Calculated properties

[PBEsol] PuPt (space group Cmcm), (001) surface, 4.2 Å film: surface energy per unit area = 1.40 J/m²
[MACE-MPA-0 (machine-learned potential)] (010) MoNbW3 surface (space group No. 42), 4.5 Å film: surface energy per unit area = 2.79 J/m²
[HISS] (110) SnZr8 surface (space group No. 139), 6.8 Å film (remark: doubtful: it includes the strain energy of another functional's geometry): surface energy per unit area = 1.84 J/m²
[r2SCAN] IrCo7Ni2 (space group C2/m), (110) surface, 9.8 Å film: surface energy per unit area = 2.58 J/m²
[r²SCAN+SOC] Nb3Si2 (space group P4/mbm), (100) surface, 10.1 Å film (remark: doubtful: it includes the strain energy of another functional's geometry): surface energy per unit area = 2.59 J/m²
[MACE-MPA-0 (machine-learned potential)] (100) InTi3 surface (space group No. 139), 6.0 Å film: surface energy per unit area = 1.62 J/m²
[PET-OMat-S (machine-learned potential)] (001) CN3Ti6 surface (space group No. 11), 8.3 Å film: surface energy per unit area = 2.35 J/m²
[HSE06] (100) NScTi surface (space group No. 62), 5.3 Å film (remark: doubtful: it includes the strain energy of another functional's geometry): surface energy per unit area = 1.67 J/m²
[EAM (force field)] (10-10) Co2Fe surface (space group No. 164), 10.2 Å film: surface energy per unit area = 2.08 J/m²
[vdW-DF3-opt1] (100) As2AuPdSr surface (space group No. 129), 8.9 Å film (remark: doubtful: it includes the strain energy of another functional's geometry): surface energy per unit area = 0.88 J/m²
[HSE12] MnFe2Co8Ni (space group Cmm2), (010) surface, 5.2 Å film (remark: doubtful: it includes the strain energy of another functional's geometry): surface energy per unit area = 1.29 J/m²
[HISS] (110) AlC2Hf surface (space group No. 123), 13.5 Å film (remark: doubtful: it includes the strain energy of another functional's geometry): surface energy per unit area = 1.37 J/m²
[HSE06] (100) Br2Cl4Cs2Sn surface (space group No. 139), 7.5 Å film: surface energy per unit area = 0.08 J/m²
[EAM (force field)] (100) AgAl4Cu2 surface (space group No. 107), 4.1 Å film (remark: doubtful: the cell's symmetry or starting geometry may have kept it from a lower structure): surface energy per unit area = 1.35 J/m²
[HSE06] Zr3Ta2C5 (space group C2/m), (100) surface, 9.3 Å film (remark: doubtful: it includes the strain energy of another functional's geometry): surface energy per unit area = 4.47 J/m²
[PBEsol] Cu2ZrS3 (space group C2/m), (001) surface, 19.2 Å film: surface energy per unit area = 0.47 J/m²